[r2SCAN] YScC in F-43m, #216: largest atom-resolved magnetic moment = 0.06 Bohr magnetons, net magnetization = 0.09 T, absolute spin polarisation at the Fermi level = 5 %
[r2SCAN+rVV10] K3YRh2Te6 in C2/m, #12: total magnetic moment per atom = 0.0 μB/atom
[r2SCAN+rVV10] Pt9As8 in Fm-3m, (110) surface: surface formation energy = 1.2 J m⁻²
[r2SCAN] Ti2GeO6 in I41/amd, #141: D_calc = 4.38 g cm⁻³, energy relative to competing phases = 42 meV/atom, cohesive energy Ec = 6.15 eV per atom
[DD-r2SCANH with spin-orbit coupling] Ba3Pb6Te2Se7 in P-31m: calculated bandgap = 1.2 eV
[r2SCAN+rVV10] InGa2AlO6 in C2/c, #15: interband spacing to the next-higher band at the electron band edge = 3.53 eV, minimum splitting between the top two valence bands near the VBM = 0.31 eV, smallest principal effective mass of holes = 0.86 m_0, maximum eigenvalue of the hole effective-mass tensor = 24.92 m_0, depth of the highest opposite-spin valence state below the valence band maximum = 0.00 eV, splitting between the top two valence bands at the VBM = 0.57 eV
[r2SCAN+rVV10] HgCd2Te3 in Cc: heat of formation = -0.4 eV per atom
[r2SCAN+rVV10] NaAlTeS in C2/c, #15: heat of formation = -1.1 eV per atom